Computed values

Crystal & Case & Method & Remark & Migration energy of the Ca–vacancy pair on Rh sites along [$\bar{1}$01] [eV] & Migration energy of the Ca–vacancy pair on Rh sites along [1$\bar{2}$1] [eV] \\
\hline
Ca diffusion along the coincidence interface of Rh(111) with Al-terminated α-Al$_2$O$_3$(0001) & domain-matched at 3:1 surface unit cells, 30° twist, Al$_2$O$_3$ carrying strains of -2.2% and -2.2% & RPBE & the same calculation in r2SCAN missed its lab check; an idealized interface; the cell's two interfaces act on each other across the thin layer & 2.05 & 2.05 \\